| compound | space group | functional | result |
|---|---|---|---|
| NiTh | Pnma | DFT-r2SCAN | average Bader charge of Th 1.23 e; average Bader charge of Ni -1.23 e |
| RhLaF6 | Fm-3m | DFT-r2SCAN | average Bader charge of La 2.41 e; average Bader charge of Rh 1.75 e; average Bader charge of F -0.69 e |
| CuTaTi2 | P4/mmm | DFT-r2SCAN | average Bader charge of Ti 1.07 e; average Bader charge of Ta -0.94 e; average Bader charge of Cu -1.19 e |
| NbMn4Ir | F-43m | DFT-r2SCAN | average Bader charge of Nb 1.11 e; average Bader charge of Mn 0.08 e; average Bader charge of Ir -1.44 e |
| Rb2BeGeBr6 | R3 | r²SCAN+rVV10 | average Bader charge of Rb 0.88 e; average Bader charge of Be 1.69 e; average Bader charge of Ge 0.96 e; average Bader charge of Br -0.73 e |
| C9H12BIO5 | P-1 | r²SCAN+rVV10 | average Bader charge of C 0.24 e; average Bader charge of H 0.15 e; average Bader charge of B 2.31 e; average Bader charge of O -1.28 e; average Bader charge of I 0.12 e |
| K2Hg3V2O10H2 | C2/m | DFT-r2SCAN | average Bader charge of K 0.88 e; average Bader charge of Hg 1.09 e; average Bader charge of V 2.24 e; average Bader charge of O -1.08 e; average Bader charge of H 0.64 e |
| InAu5Pd2Ca2 | P4/mbm | DFT-r2SCAN | average Bader charge of Ca 1.45 e; average Bader charge of Pd -0.34 e; average Bader charge of Au -0.57 e; average Bader charge of In 0.63 e |
| PdRhLa2 | P21/m | DFT-r2SCAN | average Bader charge of La 1.34 e; average Bader charge of Rh -1.43 e; average Bader charge of Pd -1.25 e |
| Pt4Pd3W2 | C2/m | DFT-r2SCAN | average Bader charge of W 1.33 e; average Bader charge of Pd -0.18 e; average Bader charge of Pt -0.53 e |
| Pd5AgSe8 | F-43m | DFT-r2SCAN | average Bader charge of Ag 0.31 e; average Bader charge of Pd 0.28 e; average Bader charge of Se -0.21 e |
| CdTlTeCl | P3m1 | r²SCAN+rVV10 | average Bader charge of Tl 0.65 e; average Bader charge of Cd 0.72 e; average Bader charge of Te -0.69 e; average Bader charge of Cl -0.68 e |
| Rh4WMg3 | I4/mmm | DFT-r2SCAN | average Bader charge of Mg 1.59 e; average Bader charge of W 0.85 e; average Bader charge of Rh -1.41 e |
| Y2Ga3Al3B8O24 | P1 | DFT-r2SCAN | average Bader charge of Y 2.32 e; average Bader charge of Ga 2.09 e; average Bader charge of Al 2.61 e; average Bader charge of B 2.43 e; average Bader charge of O -1.59 e |
| Ru4MnV3 | Pmmm | DFT-r2SCAN | average Bader charge of V 1.14 e; average Bader charge of Mn 0.66 e; average Bader charge of Ru -1.02 e |
| SrIr3Si2 | Imma | DFT-r2SCAN | average Bader charge of Sr 1.41 e; average Bader charge of Ir -1.19 e; average Bader charge of Si 1.08 e |
| ZnVHf2 | P4/mmm | DFT-r2SCAN | average Bader charge of Hf 0.82 e; average Bader charge of V -0.51 e; average Bader charge of Zn -1.14 e |
| C6H8Cl2F3N3 | Cmcm | r²SCAN+rVV10 | average Bader charge of C 0.54 e; average Bader charge of H 0.49 e; average Bader charge of N -1.22 e; average Bader charge of Cl -0.75 e; average Bader charge of F -0.67 e |
| Rb2SrC2O6 | R-3m | DFT-r2SCAN | average Bader charge of Rb 0.87 e; average Bader charge of Sr 1.69 e; average Bader charge of C 2.35 e; average Bader charge of O -1.35 e |
| IrInBa2O6 | C2/m | DFT-r2SCAN | average Bader charge of Ba 1.61 e; average Bader charge of In 1.96 e; average Bader charge of Ir 2.01 e; average Bader charge of O -1.20 e |
| IrSrNaCl6 | P-31c | r²SCAN+rVV10 | average Bader charge of Na 0.89 e; average Bader charge of Sr 1.63 e; average Bader charge of Ir 1.06 e; average Bader charge of Cl -0.60 e |
| InSc2O | Cmcm | DFT-r2SCAN | average Bader charge of Sc 1.54 e; average Bader charge of In -1.56 e; average Bader charge of O -1.52 e |
| Fe2NaK3O8 | P-3m1 | r²SCAN+U | average Bader charge of K 0.88 e; average Bader charge of Na 0.89 e; average Bader charge of Fe 1.88 e; average Bader charge of O -0.91 e |
| Pd15Fe4Cr | P4/mmm | DFT-r2SCAN | average Bader charge of Cr 1.00 e; average Bader charge of Fe 0.85 e; average Bader charge of Pd -0.29 e |